Simulation summary

With r²SCAN, we obtain for Hf3Mo in Fm-3m a ΔEf of 0.1 eV/atom.
In the lab, Ti2O3 (R-3c) shows a formation enthalpy of -367 kcal/mol, or -3.18 eV/atom (298 K). With r²SCAN, we obtain for titanium sesquioxide (Ti2O3) in C2/m a ΔEf of -3.1 eV/atom.
Calculations on Pt2Y2O7 in Pnma with HSE yield a ΔEf of -2.0 eV/atom.
With r2SCAN+rVV10, we obtain for NaScSe in P4/nmm a ΔEf of -1.2 eV/atom.
With r²SCAN, we obtain for GaGe3Si4 in Pmm2 a ΔEf of 0.1 eV/atom.
Calculations on Al4NiNaAs2 in R-3m with r²SCAN yield a ΔEf of -0.6 eV/atom.
Measurements on ErCl3 (monoclinic AlCl3 type, C2/m) find a formation enthalpy of -995 kJ/mol (298 K, calorimetry). Calculations on ErCl3 in Fddd with r2SCAN+rVV10 yield a ΔEf of -2.7 eV/atom.
With r²SCAN, we obtain for SnPt2Zn2O8 in C2/m a ΔEf of -1.2 eV/atom.
Calculations on CuNi3Co4 in P-6m2 with r²SCAN yield a ΔEf of 0.1 eV/atom.
With r²SCAN, we obtain for niobium phosphide (NbP) in I41md a ΔEf of -1.1 eV/atom.
With rev-vdW-DF2, we obtain for Bi2Ca in Cmcm a ΔEf of -0.6 eV/atom.
With r2SCAN+U, we obtain for double perovskite WFeCa2O6 a ΔEf of -2.7 eV/atom.